DFT results

Calculations on rhombohedral Ta2V3W (R-3m) with HSE12s yield a calculated Eg of 0.00 eV. With SG4, we obtain for a neutral Al monovacancy (site 5 of 5) in monoclinic Ni2Al9 (P21/c) (44 atoms per supercell) a N(E) within ~0.4 eV of EF of 0.319 states/eV per atom. Calculations on the hexagonal Ca3MnGa3Ge2(10-10) surface (P-62m) (18.1 Å thin film) with PBEsol yield a surface energy σ of 1.05 J/m2. With HSE06, we obtain for a neutral Si antisite on the Cu site in orthorhombic Sr2Ir2CuSi3 (Amm2) (32 atoms per supercell) a N(E) within ~0.4 eV of EF of 0.286 states/eV per atom. Calculations on the tetragonal SrIrNiSb2(100) surface (P4/nmm) (9.1 Å thin film) with r2SCAN yield a WF of 4.00 eV. With r2SCAN+rVV10, we obtain for a S dopant on an O site (site 2 of 3) in monoclinic K6Fe2O5 (Cm) (1 out of 10) a calculated widest gap in the density of states around EF of 1.762 eV and a calculated highest occupied to lowest unoccupied eigenvalue gap of 1.762 eV. Calculations on a F dopant on a C site in hexagonal Ti3TaC2 (P63/mmc) (1 out of 16) with r2SCAN+SOC yield a N(E) within ~0.4 eV of EF of 0.607 states/eV per atom. With PBEsol, we obtain for the trigonal LiCeCu2P2(11-20) surface (P-3m1) (4.0 Å thin film) an average nearest-neighbor distance of 2.414 Å, a film thickness measured between the outermost atomic centers of 3.053 Å and a shortest interatomic distance d_min of 2.282 Å. With PBEsol, we obtain for monoclinic TiNb2C2 (C2/c) a θD from elastic constants of 568.0 K. With PET-OMAD-S (machine-learned potential), we obtain for tetragonal RuRh4Al5 (P4/mmm) a formation energy of -1.02 eV per atom. With GW (G0W0 from PBEsol), we obtain for tetragonal BeCd4S5 (I-4) a calculated Eg of 2.41 eV. Calculations on a neutral Zr antisite on the Sn site (site 1 of 2) in trigonal Zr2TiSn2Se10 (P3m1) (45 atoms per supercell) with HISS yield a calculated widest gap in the density of states around EF of 0.776 eV and a calculated highest occupied to lowest unoccupied eigenvalue gap of 0.776 eV.